AgGeTe2 (space group Pmn2_1) by r²SCAN+rVV10 => shortest Ge–Te bond length 2.61 Å, shortest Ag–Te bond length 2.74 Å
CaNb2Ru3 (space group P4/mmm) by r²SCAN => shortest Nb–Ru bond length 2.62 Å, shortest Ca–Ru bond length 3.09 Å
Rb2PuF7 (space group C2/c) by r²SCAN+U => shortest Pu–F bond length 2.13 Å, shortest Rb–F bond length 2.79 Å
LaAs3 (space group C2/m) by r²SCAN => As–As nearest-neighbor distance 2.50 Å, shortest La–As bond length 3.10 Å
Mn2CuZn9 (space group P-1) by r²SCAN => Zn–Zn nearest-neighbor distance 2.63 Å, shortest Cu–Zn bond length 2.64 Å, Mn–Mn nearest-neighbor distance 2.64 Å
RbCeAuS3 (space group Cmcm) by r²SCAN+rVV10 => shortest Au–S bond length 2.42 Å, shortest Ce–S bond length 2.75 Å, shortest Rb–S bond length 3.31 Å
Ti4Sb2P (space group Pbam) by r²SCAN => shortest Ti–P bond length 2.35 Å, shortest Ti–Sb bond length 2.76 Å
IrAsO4 (space group I4_1md) by r²SCAN => shortest As–O bond length 1.83 Å, shortest Ir–O bond length 1.98 Å
Rb3Na2IrO6 (space group C2/m) by r²SCAN => shortest Ir–O bond length 1.92 Å, shortest Na–O bond length 2.43 Å, shortest Rb–O bond length 2.69 Å
Sc2Mg2Ag3Zn (space group P-4m2) by r²SCAN => shortest Sc–Ag bond length 2.87 Å, shortest Sc–Zn bond length 2.87 Å, shortest Mg–Ag bond length 2.88 Å
SrCaAl4 (space group F-43m) by r²SCAN => Al–Al nearest-neighbor distance 2.87 Å, shortest Ca–Al bond length 3.37 Å, shortest Sr–Al bond length 3.37 Å
Na2UPuBr8 (space group P2/m) by r²SCAN+U => shortest Pu–Br bond length 2.83 Å, shortest U–Br bond length 2.87 Å, shortest Na–Br bond length 2.94 Å
C5H8NO3PS (space group P2_1/c) by r²SCAN+rVV10 => shortest H–O bond length 0.99 Å, shortest H–N bond length 1.06 Å, shortest C–H bond length 1.08 Å, shortest P–O bond length 1.52 Å, shortest P–S bond length 1.98 Å
Y2Mg3Ag9 (space group C222) by r²SCAN => shortest Mg–Ag bond length 2.73 Å, Mg–Mg nearest-neighbor distance 2.73 Å, Ag–Ag nearest-neighbor distance 2.77 Å, shortest Y–Ag bond length 3.05 Å
FeNiSn4 (space group P4/mcc) by r²SCAN => Fe–Fe nearest-neighbor distance 2.70 Å, Ni–Ni nearest-neighbor distance 2.70 Å, shortest Ni–Sn bond length 2.76 Å
Lu5Tl3 (space group P6_3/mcm) by r²SCAN => shortest Lu–Tl bond length 3.06 Å